Computed values

At the r²SCAN level, Hf3Zr3AlBi2 (P-62m) shows a cell volume per atom of 22.6 Å³ per atom. At the r²SCAN level, InGa3O6 (Cm, #8) shows a shear elastic modulus of 55.7 GPa, a tensile modulus of 141 GPa, a Poisson's ratio of 0.26, a ρ of 5.97 g/cm^3, an inverse volume compressibility of 87.1 GPa and an A^U of 1.6. According to r²SCAN+rVV10, SbS2 (C2/m, #12) has an electron effective mass m* (in-plane) of 0.57 mₑ, a me* (DOS) of 0.67 mₑ, a NC (300 K) of 1.4e+19 per cm³, a splitting between the lowest and second-lowest conduction bands of 1.34 eV, a hole effective mass of 0.67 mₑ and an in-plane effective mass of holes of 0.55 mₑ. At the r²SCAN level, BaMgB2O5 (P21/c, #14) shows a VB1–VB2 splitting of 0.00 eV. According to r²SCAN, Cu2Ag3In4 (C2/m, #12) has a density of electronic states at εF of 0.29 per eV per atom. At the r²SCAN level, SrCa2(TeO3)3 (P21, #4) shows a bulk modulus of 29 GPa. At the r²SCAN level, La5Zn2Sn (I4/mcm) shows a fractional change in magnetic moment per fractional change in volume of 2.27 and an inverse volume compressibility of 42.5 GPa. According to r²SCAN, Y2O2Se (P-3m1, #164) has a VB1–VB2 splitting of 0.00 eV. At the r²SCAN level, Hf3ZrN2 (P-3m1, #164) shows a maximum ρλ over the transport axes of 15.6 ×10⁻¹⁶ Ω m². At the r²SCAN level, Cu4AgSb (F-43m, #216) shows an average Bader volume of Cu of 12.2 Å3, an average Bader volume of Ag of 16.6 Å3 and an average Bader volume of Sb of 20.8 Å3. According to r²SCAN, the 193Ir Mössbauer spectrum of ScIr2 (P63/mmc) has an average Mössbauer isomer shift (IS) referenced to iridium metal of 1.18 mm/s. At the r²SCAN level, Nb3Ir2In3 (P-62m, #189) shows a maximum ρλ over the transport axes of 26.8 ×10⁻¹⁶ Ω m².